Calculations on monoclinic Mg2PbS4Sn (P2/m) with PET-OMat-S (machine-learned potential) yield a B0 of 61 GPa. Calculations on tetragonal GeMn2W (P4/mmm) ((001)-plane biaxial strain: +0.75%) with SevenNet-0 (machine-learned potential) (remark: doubtful: it relaxed to a cell whose proportions differ from the given one's by over 8%) yield an energy relative to the unstrained structure of 0.651 meV atom⁻¹ and an average in-plane stress (σxx + σyy)/2 (tensile > 0) of 1.047 GPa. With PBE0, we obtain for hexagonal CCdClKO3 (P-6m2) a theoretical lowest direct band-gap energy E_dir of 3.773 eV. Calculations on tetragonal AlGa6Zn (P4/mmm) (under an applied pressure of 10 GPa) with OFR2 yield a mean atomic volume of 14.9 Å^3/atom.